N1 Zr6 in R3̄; r²SCAN; density: 6.46 g/cm³; energy above competing phases: 4 meV/atom; cohesive energy: 6.15 eV/atom; states at Fermi level: 0.74 per eV per atom
As1 In3 Se3 in P3m1; HSE06+D3; calculated band gap: 0.97 eV
B2 Rh3 Sr1 in P6/mmm; anisotropic Eliashberg theory in r2SCAN; superconducting temperature by anisotropic Eliashberg theory in r2SCAN: 0.0 K
Ba1 K1 P1 in F4̄3m; r2SCAN+rVV10; density: 3.14 g/cm³; energy above competing phases: 13 meV/atom; cohesive energy: 3.11 eV/atom
Ce1 N2 Te1 Th1 in I4mm; HSE; calculated band gap: 1.59 eV
1H-CaAlSi in P6̄m2; r²SCAN; density: 2.36 g/cm³; energy above competing phases: -3 meV/atom; cohesive energy: 3.89 eV/atom; states at Fermi level: 0.32 per eV per atom
Cr2 O8 Rb1 Tl3 in P2₁/m; r2SCAN+rVV10; density: 6.38 g/cm³; energy above competing phases: 3 meV/atom; cohesive energy: 4.44 eV/atom
Cu1 Na2 O2 Rb1 in Pnnm, temperature: 300; r²SCAN; lattice thermal conductivity in its best direction at 300 K by the Boltzmann equation in r2SCAN: 1.69 W/(m K); lattice thermal conductivity in its worst direction at 300 K by the Boltzmann equation in r2SCAN: 1.58 W/(m K); ratio of the best direction's lattice thermal conductivity to the worst's at 300 K by the Boltzmann equation in r2SCAN: 1.07; mean lattice thermal conductivity with one isotope of each element at 300 K by the Boltzmann equation in r2SCAN: 1.63 W/(m K); mean width of the phonons, as a share of their frequency, in r2SCAN at 300 K: 4.8 %; share of the lattice thermal conductivity that is tunnelling between modes in r2SCAN at 300 K: 15 %
Bi3 La1 S6 in Pmn2₁; r2SCAN with spin-orbit coupling; spin splitting at the valence edge in r2SCAN: 2 meV; spin splitting at the conduction edge in r2SCAN: 16 meV; valley splitting of the valence edge in r2SCAN: 0.000 meV
Li1 O6 Po1 Sb1 in P312; vdW-DF-cx; density: 6.12 g/cm³; energy above competing phases: 201 meV/atom
Pb1 Se4 Zr3 in P6̄m2; GGA-PBEsol; volume: 22.6 Å³ per atom
Ge1 O4 Ti1 in I4̄m2; r²SCAN; hydrostatic piezoelectric coefficient: 0.0 pC/N; largest piezoelectric shear coefficient: 5.5 pC/N; largest coupling of a shear thickness vibration: 1.4 %